DFT results

We ran PBEsol on r2SCAN+rVV10 geometries on a metal-ferroelectric-metal stack of (111)-oriented Pca2_1 Hf0.5Zr0.5O2 and Ir(111) electrodes at zero bias (6 cation planes thick, ordered alloy, fcc Ir strained to fit the film, abrupt single-domain model, polarization counted from cubic fluorite, with 1/2 O added for each outermost cation at its top interface, polarized toward the top interface) (remark: not checked against measurements; includes any change in the interface's reconstruction) and found that its excess-oxygen formation energy at the initially stoichiometric interface (uncorrected, chemical potential set by O2 at 0 K) is -2.08 eV per O added.